DFT results

| Formula | Space group | Case | Theory | Remark | Result |
|---|---|---|---|---|---|
| bare Al(110) following hydrogen adsorption, 1.1 × 10¹⁴ cm⁻² H added | - | 0.90 nm² surface cell | r²SCAN+rVV10 | - | broken backbonds per supercell 0.0 |
| bare Ru(0001) substrate | - | ordered monolayer of the phosphonic acid C12H24F3O3P (R-PO(OH)2 → RPO3H* + ½ H2, R = 12,12,12-trifluorododecyl), areal density 3.97 nm⁻², 1-molecule supercell | r²SCAN+rVV10 on rev-vdW-DF2 geometries | this kind of calculation missed its lab check; such changes were mostly too negative | change in work function after coating (Δφ) -1.48 eV |
| amorphous HfO2 with 6.7 OH per nm² | - | C atom (bonded to 3 H and N; one of 8 alike) of intact adsorbed Zr(NMe2)4, coverage 0.84 per nm² | r²SCAN on r²SCAN+rVV10 geometries | one small patch, and a learned potential made the glass; at best metastable, as a reacted form is lower; a bond of the surface opens | initial-state Bader charge of C (no core hole) 0.42 e; final-state Bader charge of C, including the core-hole charge -0.73 e; gain in QTAIM electron population of the adsorbate due to the core hole (exaggerates the charge transfer) 0.12; spread of initial-state C 1s binding-energy shifts over like sites (maximum minus minimum) 0.49 eV |
| anatase (TiO2) | - | pair made of Al incorporated on the Ti sublattice and N incorporated on the O sublattice, charge-state-specific ground-state geometry | DFT-r2SCAN | the supercell may bias an open shell's anisotropy; not checked against measurements | dΔE_f/dε for (001) in-plane biaxial strain (positive in tension), q = +1, ε_F = 0 at the VBM 19 meV/%; strain derivative of the defect formation energy for uniaxial stress along [100] (tensile strain positive), charge state +1, E_F at the VBM, minimum over defect orientations -59 meV/%; maximum strain derivative of the defect formation energy over orientations, uniaxial tension along [100], charge state +1, Fermi level at the VBM 74 meV/% |
| amorphous indium gallium zinc oxide with an atomic ratio of In:Ga:Zn = 1:1:2 | - | In atom (with a share of the trapped electrons; neighbours O at 2.08, 2.31, 2.38 and 2.38 Å; nearest metal Zn at 2.53 Å; 2.63 Å from the defect) at an O vacancy (charge 0; the missing O was bonded to 2 In and 2 Zn; nearest metals Zn at 1.7 Å, In at 2.2 Å, In at 2.6 Å, Zn at 3.0 Å and Ga at 3.1 Å) | DFT-r2SCAN | not checked against measurements; a learned potential made the glass; with the core hole its sign may differ | initial-state In 1s core-level binding energy shift relative to the In average in the defect-free film 0.21 eV; defect-induced initial-state shift in the In 1s binding energy of the same atom -0.06 eV |
| random substitutional Ag0.917In0.083 alloy with the fcc structure | - | - | DFT-r2SCAN | - | average Bader charge of Ag -0.04 e; average Bader charge of In 0.42 e |
| bare TiN(100) | - | MoO2Cl2 adsorbed on a full inhibitor layer of HCOOH (bound by HCOOH → CHO2* + ½ H2; 5.6 per nm²), less one molecule per cell,, 1.78 nm² cell | rev-vdW-DF2//r²SCAN+rVV10 | not checked against measurements | ΔE_ads for the molecularly adsorbed state (negative = stable) -1.59 eV |
| Cu5As2 | Ibam | r2SCAN structure, axes c < a < b | DFT-HSE06 | - | Sharvin conductance per unit area through the (001) plane 0.511 ×10¹⁵ S/m²; Sharvin conductance per unit area through the (100) plane 0.514 ×10¹⁵ S/m²; Sharvin conductance per unit area through the (010) plane 0.490 ×10¹⁵ S/m²; Sharvin conductance per unit area through the (110) plane 0.512 ×10¹⁵ S/m²; Sharvin conductance per unit area through the (101) plane 0.517 ×10¹⁵ S/m²; Sharvin conductance per unit area through the (011) plane 0.501 ×10¹⁵ S/m² |
| B1 MgO | - | C incorporated on the O sublattice, charge-state-specific ground-state geometry | DD-r²SCAN | not checked against measurements | charge-state transition level (0/−) referenced to the VBM 5.03 eV; pressure coefficient of the (0/-1) transition level relative to the valence band maximum 18 meV/GPa; d[E_C − ε(0/-1)]/dP 47 meV/GPa |
| cyclo[CCCHCHCH](ads) on CoSi(100), Co/Si-terminated | - | - | rev-vdW-DF2 | - | net Bader charge of the adsorbate -1.69 e; ΔΦ (after minus before adsorption) at one adsorbate per 1.17 nm² -0.25 eV; ω_max of the adsorbate (harmonic) 3112 cm⁻¹ |
| gaseous GaMe(iBu)⁻ | - | singlet, anion of: isobutyl(methyl)gallium | ωB97X-D3(BJ) | - | center-to-ligand d_min(Ga–C) 2.088 Å; maximum Ga–C distance (central atom to ligand) 2.093 Å; angle subtended at Ga by two C atoms 95 ° |
| Si3Ge:P (host space group P-4m2, [P] = 3.8×10²⁰ cm⁻³, 3.12% of Ge sites) | - | ordered alloy, neutral dopants in a periodic supercell, undoped r2SCAN lattice parameters, without SOC | TASK on r²SCAN geometries | not checked against measurements | energy of the conduction valley at 0.33 of the way from Γ to Z relative to the band edge (undoped host) 0.254 eV; change on doping in the energy of the conduction valley at 0.33 of the way from Γ to Z relative to the band edge 0.028 eV |
| amorphous InGaZnO4 | - | O atom (bonded to 1 In and 2 Zn; 3.19 Å from the defect) at an O vacancy (charge +2; the missing O was bonded to 2 In and 2 Zn; nearest metals Zn at 2.2 Å, In at 2.4 Å, In at 2.4 Å, Ga at 3.0 Å and Zn at 3.5 Å) | HSE06 on r²SCAN geometries | such values missed their lab check; a learned potential made the glass; includes a lasting rearrangement of the glass | C_Q(¹⁷O) 6.16 MHz |
| wurtzite Ga0.75Sc0.25N with compensating vacancies on 4.17% of the cation sites and compensating vacancies on 4.17% of the N sites | - | stress-free, one quasi-random Ga34Sc12N46 cell, single domain | DFT (LDA) | not checked against measurements | C11 245 GPa; C12 106 GPa; C13 88 GPa; C33 240 GPa; C44 59 GPa |
| amorphous Hf2Si2O5N2 | - | reaction Si-N + H2O → Si-OH + H-N of one molecule with one Si-N bond, lowest found in a search over such bonds | r²SCAN on r²SCAN+rVV10 geometries | barely checked against measurements; a learned potential made the glass; probably about 0.2 eV too low, to judge by coupled cluster on molecules; the search is unsure in glasses with a metal | energy of the transition state with respect to the separated reactants (free molecule and glass) -0.01 eV |
| clean GaP(110) slab | - | reaction PH3(g) → PH2* + H* (dissociative adsorption; PH2 goes to the Ga atom and H to the P atom) at two bonded surface atoms (bare Ga and bare P), 1.25 nm² supercell | RPBE//r²SCAN+rVV10 | r2SCAN+rVV10 missed its lab check on barriers | energy barrier relative to the adsorbed reactants 1.21 eV; saddle-point energy relative to the reactant asymptote 0.97 eV; E_a,rev 1.23 eV |
| a-Zr2Al2O7 | - | one H2O molecule | rev-vdW-DF2 on r²SCAN+rVV10 geometries | not checked against measurements; a learned potential made the glass; for the intact gas, which may also react with the glass | E(host + gas) − E(host) − E(free gas) at the most stable site (median of 5 cells) -0.47 eV |
| the gas-phase dissociation RhCp(OH2) → RhCp + H2O | - | - | r²SCAN-D4//ωB97X-D3(BJ) | not checked against measurements | bond dissociation energy at 0 K 0.68 eV |
| bare RuAl(110) | - | N atom (bonded to 3 C, and to Ru of the surface) of intact adsorbed NMe3, coverage 1.00 per nm² | r²SCAN ΔSCF on r²SCAN+rVV10 geometries | its lab check passed, but had no case like this | N 1s core-level binding energy relative to E_F (calibrated against one experimental peak) 400.14 eV |
| gaseous Ge(OEt)4 | - | name: tetraethoxygermane | binary-encounter-Bethe (BEB) theory on Hartree-Fock orbitals with an ωB97M-V threshold | not checked against measurements | peak value of the total electron ionisation cross-section Q_ion 29.8 Å²; peak position of the electron-impact ionization cross section 82 eV |
| wurtzite BeO | P6_3mc | H incorporated on the O sublattice, 1E20 defects/cm3 of charge -1, H shifted off its lattice site (interstitial-like, adjacent vacancy), no phonon scattering by carriers, direction-averaged | PBEsol (partly with r²SCAN force constants) + T-matrix and Boltzmann transport | the same calculation in r2SCAN missed its lab check on dopants that give free carriers | lattice thermal conductivity at room temperature with defect scattering from the mass difference only 296 W/mK |
| dissociative electron capture by Ru(O2CH)3 in the gas phase giving Ru(O2CH)2 + O2CH⁻ | - | - | B2GP-PLYP-D3(BJ)//ωB97X-D3(BJ) | not checked against measurements | thermodynamic energy threshold E_thr at 0 K -0.21 eV |
| substitutional defect Mo_Se in an unsupported 2H-MoSe2 sheet one monolayer thick | - | - | DFT-HSE06 | not checked against measurements | formation energy when neutral (from bcc Mo and solid Se) 4.89 eV; zero-charge formation energy in Mo-rich growth conditions 3.74 eV; zero-charge formation energy in Se-rich growth conditions 7.20 eV |
| Si2H6 adsorbed on a NiSi(111) surface terminated by nickel and silicon and already carrying 1.9 cyclopentadienyl ligands per square nanometer | - | surface cell area 1.54 nm² | RPBE//rev-vdW-DF2 | the same calculation in rev-vdW-DF2 missed its lab check on clean surfaces | chemisorption or physisorption energy (negative if bound) 0.24 eV |
| F-43m 3C-SiC with Ga impurities filling 3.7% of the C sites (N_Ga = 1.8×10²¹ cm⁻³) | - | neutral dopants in a periodic supercell, undoped r2SCAN lattice parameters, without SOC | TASK on r²SCAN geometries | not checked against measurements | E_C(doped) − E_C(undoped) with the host cores aligned 0.038 eV; conduction-band-edge spectral weight after doping 95 %; Ga character of the CBM 4.3 %; conduction band edge spin splitting (minority minus majority) 0.019 eV |
| gas-phase reaction Si(NMe2)(OiPr)3 → Si(NMe2)(OiPr)2 + OiPr | - | - | ωB97M-V//PBE0-D3(BJ) | not checked against measurements | reaction enthalpy for bond cleavage at 298 K 528.7 kJ mol⁻¹; ΔG (298 K, 1 bar) 466 kJ mol⁻¹; ΔG (500 K, 1 bar) 422 kJ mol⁻¹; ΔG (700 K, 1 bar) 377 kJ mol⁻¹ |
| Mo(PF3)4* → Mo(PF3)3* + PF3* on the Si-terminated (10-11) surface of hexagonal MoSi2 | - | - | rev-vdW-DF2 | this method missed its lab check | activation barrier relative to the adsorbed reactant 0.55 eV |
| diamond cubic Si | Fd-3m | substitutional Sc impurity, charge +1, atom: Sc with 9 Si at 2.57 to 3.18 Å, part of the defect | PBEsol ΔSCF on r²SCAN geometries | such values missed their lab check, which had only other elements; one k-point can split like atoms by about 0.3 eV; less sure, as charge may have moved towards the hole | Sc 2p binding energy minus that of scandium substituting for silicon in charge state -1 0.76 eV |
| gas-phase formation of W(HCOO)Cl5 and HCl from WCl6 and HCOOH by protonolysis | - | - | ωB97X-D3(BJ) | - | entropy change of the reaction at 298 K and 1 bar 14.2 J/(mol K); ΣZPE(products) − ΣZPE(reactants) -13.3 kJ mol⁻¹ |
| atomic Si adlayer on Ni(111) | - | surface cell area 0.85 nm² | r²SCAN+rVV10//rev-vdW-DF2 | not checked against measurements; at best metastable in rev-vdW-DF2 | E_form per adsorbate (mean, 15.3 nm⁻², reference states SiH4(g), H2(g)) -0.77 eV; E_form per adsorbate (mean, 16.5 nm⁻², reference states SiH4(g), H2(g)) -0.70 eV |
| the reaction CH3C* → CH2C* + H* on Al-terminated θ-CuAl2(001) | - | - | optB88-vdW//rev-vdW-DF2 | not checked against measurements | reaction energy with each species adsorbed separately 0.67 eV |
| CH3CH(CH3)NC(CH3)O* + O* → CH3CH(CH2)NC(CH3)O* + OH* on Co(0001) | - | - | harmonic transition-state theory on rev-vdW-DF2 | this method missed its lab check on barriers | log10 of the forward rate constant in site⁻¹ s⁻¹ at 200 °C and unit coverages -1.3; log10 of the forward rate constant in site⁻¹ s⁻¹ at 300 °C and unit coverages 1.2; log10 of the forward rate constant in site⁻¹ s⁻¹ at 400 °C and unit coverages 2.9; log10 of the site-normalized backward rate constant in s⁻¹ at unit coverages, 300 °C 3.7 |